Calculated properties

lithium copper nitride LiCuN (Pmn2<sub>1</sub>); LDA; D(E) averaged from about 0.2 eV below to about 0.2 eV above E<sub>F</sub>: 0.460 states/eV per atom
hexagonal molybdenum monophosphide, (11-20)-plane biaxial strain: +1%; r²SCAN; D(E) averaged from about 0.2 eV below to about 0.2 eV above E<sub>F</sub>: 0.378 states/eV per atom; avg. Fermi velocity v<sub>F</sub>: 6.312 10⁵ m/s; total energy per atom referenced to zero strain: 4.352 meV/atom; mean in-plane normal stress in the tension-positive convention: 4.771 GPa
molybdenum chromium carbide MoCr<sub>2</sub>C (Cmcm); rSCAN; D(E) averaged from about 0.2 eV below to about 0.2 eV above E<sub>F</sub>: 0.707 states/eV per atom
Mg-Au-Ga compound MgAu<sub>2</sub>Ga (Fm-3m); HSE; D(E) averaged from about 0.2 eV below to about 0.2 eV above E<sub>F</sub>: 0.219 states/eV per atom; avg. Fermi velocity v<sub>F</sub>: 14.35 10⁵ m/s